Calculated properties

| crystal | space group | case | functional | remark | result | measured |
|---|---|---|---|---|---|---|
| K2CaCeF8 | I-4m2, #119 | - | hybrid DFT (HSE06) | - | calculated direct gap Eg^dir 4.69 eV; calculated band gap with SOC 4.52 eV; calculated lowest direct bandgap including spin-orbit interaction 4.54 eV | - |
| LaPdAuZn | R3m, #160 | - | DFT (r2SCAN) | - | reflection dip wavelength λ_dip 500 nm; minimum reflectance of the dip 41 % | - |
| V5Mn4Pd | P4/mmm | - | DFT (r2SCAN) | - | optical absorption per unit volume of a small spherical particle in water between 400 and 700 nm 12 μm²/μm³; optical absorption per unit volume of a small spherical particle in water between 700 and 1350 nm 6.0 μm²/μm³ | - |
| YAgTeSe | P21, #4 | - | r²SCAN+rVV10 | - | calculated E_gap 1.04 eV | - |
| rutile SnO2 | P42/mnm, #136 | - | DFT (r2SCAN) | - | me* in the ab plane 0.24 m_e; electron effective mass along c 0.20 m_e | electron mass = 0.3 m_e (in the basal plane, directional mass), electron mass = 0.23 m_e (along c) |
| ScZrP2 | R-3m, #166 | - | DFT (r2SCAN) | metallic, and in good metals electrons carry most of the heat | electronic heat conductivity λe at 300 K by the Wiedemann–Franz–Lorenz law 38 W m⁻¹ K⁻¹; Pugh ratio (K/G) 1.56; longitudinal sound velocity vL 7.13 km s⁻¹; shear sound velocity 4.19 km s⁻¹; average speed of sound 4.65 km s⁻¹; Debye temperature 522 K; minimum lattice thermal conductivity κ_min 1.2 W m⁻¹ K⁻¹ | - |
| Ba2GdBiO6 | C2/m, #12 | - | DFT (r2SCAN) | - | mn* at 5° to the bc-plane normal 0.51 m_e; effective electron mass m*e (⊥ to that direction) 0.49 m_e | - |
| Hf2ZrNiPd3As4 | Pm | - | DFT (r2SCAN) | - | EFG Vzz (Zr) 4.86 ×10²¹ V/m²; EFG asymmetry (Zr) 0.55; absolute value of the nuclear quadrupole coupling constant of zirconium 20.7 MHz; Zr NQR frequency ν_NQR (highest line) 5.89 MHz; EFG Vzz (Ni) 3.80 ×10²¹ V/m²; EFG asymmetry (Ni) 0.40 | - |
| Tl5Te2At | I4/mcm, #140 | - | r²SCAN+rVV10 | - | Tl 6s PDOS per atom integrated over occupied states 1.8; occupied Tl 6s band center relative to the valence band maximum -5.25 eV; Tl 6p PDOS per atom integrated over occupied states 1.2; Te 5s PDOS per atom integrated over occupied states 1.7; occupied Te 5s band center relative to the valence band maximum -10.68 eV; Te 5p PDOS per atom integrated over occupied states 4.3 | - |
| NbV2Mo2 | R-3m, #166 | - | DFT (r2SCAN) | - | ε2^inter(0.5 eV) 113; ε2^inter(0.75 eV) 94; ε2^inter(1 eV) 59; ε2^inter(1.25 eV) 39; ε2^inter(1.5 eV) 35; ε2^inter(2 eV) 30 | - |
| LaSe2 | P21/c, #14 | - | r²SCAN+rVV10 | - | average net Bader charge per La atom 1.83 e; average net Bader charge per Se atom -0.92 e | - |
| CrNi5Al6 | Cmmm | - | DFT (r2SCAN) | - | V/N 12.2 A^3/atom | - |
| BaSr2Te3 | P-3m1, #164 | - | r²SCAN+rVV10 | - | average electron effective mass 0.37 m_e | - |
| Sc6SnAs2Te3 | C2/m | - | DFT (r2SCAN) | - | interband ε2 averaged over 800–2500 nm 10 | - |
| B1 PbTe | - | - | r²SCAN+rVV10 | - | occupied Te 5p band center relative to the valence band maximum -2.04 eV | - |
| AcCoSeO6 | P312 | - | r²SCAN+U | - | me* in the ab plane 1.6 m_e; electron effective mass along c 2.9 m_e | - |
| Ti5Rh4Au | Pmmm | - | DFT (r2SCAN) | - | average Bader volume per Ti atom 9.9 Å^3; average Bader volume per Rh atom 19.9 Å^3; average Bader volume per Au atom 22.6 Å^3 | - |
| C16H12ClNO2S | Cc | - | r²SCAN+rVV10 | - | NN H–N separation 1.02 angstrom; NN C–H separation 1.08 angstrom; NN C–O separation 1.22 angstrom; NN C–N separation 1.33 angstrom; dNN(C–C) 1.37 angstrom; NN C–S separation 1.72 angstrom | - |
| ZrRhGa5 | P4/mmm | - | DFT (r2SCAN) | - | ε2^inter(3 eV) 17; ε2^inter(5 eV) 10 | - |
| K3OsO4(OH)2 | P21/m, #11 | - | DFT (r2SCAN) | - | effective valence band density of states (300 K) 5.1e+20 cm⁻³; splitting between the top valence band and the next same-spin band 0.00 eV; splitting between the highest spin-up and highest spin-down valence states 1.38 eV | - |
| CmRuCu | Imma, #74 | - | DFT (r2SCAN) | - | total magnetization 0.00 μB per formula unit | - |
| Ca2Ga2Sn | Cmmm, #65 | Mössbauer hyperfine parameters of 119Sn | DFT (r2SCAN) | - | Sn Mössbauer shift δ (w.r.t. CaSnO3 or SnO2) 2.13 mm/s; Sn quadrupole splitting 2.17 mm/s; EFG Vzz (Sn) -26.1 ×10²¹ V/m²; EFG asymmetry (Sn) 0.12 | - |
| YPO4·2H2O | C2/c, #15 | - | r²SCAN+rVV10 | - | 46 component of the elastic stiffness tensor in Voigt notation -2.8 GPa | - |
| Ca3SeF3 | R-3, #148 | - | DFT (r2SCAN) | - | formation energy per atom -3.30 eV/atom | - |
| BaAg2AuIn | Imm2, #44 | - | DFT (r2SCAN) | - | modulus of elasticity in shear 14.9 GPa; Young's modulus 41.2 GPa; lateral contraction ratio ν 0.38; crystal density 8.68 g/cc; K 55.9 GPa; universal anisotropy index (5G_V/GR + KV/KR − 6) 0.57 | - |
| ScPdCu4 | F-43m, #216 | - | DFT (r2SCAN) | - | ωp 5.04 eV; r.m.s. Fermi speed 4.18 ×10⁵ m/s; ρ·λ 10.2 ×10⁻¹⁶ Ω m² | - |
| HfZr2IrAg2Al3 | Amm2, #38 | - | DFT (r2SCAN) | - | absolute value of the nuclear quadrupole coupling constant of zirconium 17.3 MHz; Zr NQR frequency ν_NQR (highest line) 5.20 MHz; EFG Vzz (Ag) -6.67 ×10²¹ V/m²; EFG asymmetry (Ag) 0.30 | - |
| CmZnAsO | P4/nmm, #129 | - | DFT (r2SCAN) | - | mean net atomic charge of curium from Bader analysis 1.98 e; average net Bader charge per Zn atom 0.51 e; average net Bader charge per As atom -1.17 e; average net Bader charge per O atom -1.33 e | - |
| Fr2TlFeF6 | Fm-3m, #225 | - | r²SCAN+U | - | NN Fe–F separation 1.95 angstrom; NN Tl–F separation 2.70 angstrom; NN Fr–F separation 3.31 angstrom | - |
| C11H14ClN3O3S | P-1, #2 | - | r²SCAN+rVV10 | - | NN H–O separation 0.98 angstrom; NN H–N separation 1.02 angstrom; NN C–H separation 1.08 angstrom; NN C–O separation 1.23 angstrom; NN C–N separation 1.29 angstrom; dNN(C–C) 1.37 angstrom | - |
| PaSe5 | Cmcm, #63 | - | r²SCAN+rVV10 | - | unscreened free-carrier plasma energy ħω_p 2.04 eV; unscreened plasma energy (minimum over polarisation directions) 0.11 eV; lowest volume plasmon energy Ep 15.79 eV; onset of interband transitions 0.41 eV; solar absorptance αs (opaque) 67 %; fraction of daylight transmitted by a 10-nm-thick film 51 % | - |
| LiPdGaO4 | Imma, #74 | - | hybrid DFT (HSE06) | - | calculated E_gap 2.82 eV | - |